| Crystal | Symmetry | Case | Method | Remark | Result | lab value |
|---|---|---|---|---|---|---|
| Li<sub>2</sub>CrCl<sub>4</sub> | #15 | neutral chromium self-interstitial, 28-atom cell | r2SCAN meta-GGA | not the ground state | largest shift of a host atom 1.599 Å | - |
| boron monoselenide (BSe) | #166 | freestanding sheet, 1 layer | HSE12 | - | calculated smallest direct gap 4.676 eV | - |
| YbCu<sub>2</sub>Si<sub>2</sub> | #139 | - | r2SCAN meta-GGA | - | volume 15 Å³ per atom | - |
| TiMo4 | R-3m | - | HLE17 | - | density of states within about 0.2 eV of the Fermi level 0.661 states/eV per atom | - |
| (10-11) PtAg surface | #166 | 4.8 Å film | HSEsol | - | density of states within about 0.2 eV of the Fermi level 0.601 states/eV per atom | - |
| Ga3Al2P4Sb | R3m | (11-20) surface, 3.9 Å film | r2SCAN+SOC | doubtful: it includes the strain energy of another functional's geometry | surface energy 0.6 J/m² | - |
| CuTiZrS<sub>4</sub> | #74 | neutral copper-site vacancy, 28-atom cell, from the pure elements | DFT (PBEsol) | - | formation energy 0.4 eV | - |
| TaMoReSe<sub>6</sub> | #8 | freestanding sheet, 3 layers | rVV10 | doubtful | ionization energy 5.0 eV | - |
| (10-10) epsilon-indium sulphide surface | - | 3.8 Å film | DFT (PBEsol) | - | electron affinity 4.5 eV | - |
| Mn<sub>3</sub>Fe<sub>3</sub>PtNi | #99 | - | PBEsol+DMFT | - | largest lasting moment of a d shell in the paramagnet 3.564 μB; largest instantaneous moment of a d shell 3.723 μB | - |
| copper germanium selenide (Cu<sub>2</sub>GeSe<sub>3</sub>) | #8 | - | r2SCAN meta-GGA | - | lattice constant a 6.824 Å; lattice constant b 11.72 Å; lattice constant c 3.987 Å; density 5.599 g/cm³; mean distance to the nearest neighbour 2.386 Å; mean distance from Ge to its 4 nearest neighbours 2.440 Å | Cu2GeSe3 (tetragonal): density = 5.57 g/cm³ (300 K) |
| MgGeAs2 | I-42d | Mo substituting for Mg, 1 in 8 | r2SCAN meta-GGA | - | lattice constant a 5.897 Å; lattice constant c 11.30 Å; mean distance from the doped site to its 4 nearest neighbours 2.445 Å; change in volume per atom -0.445 % | - |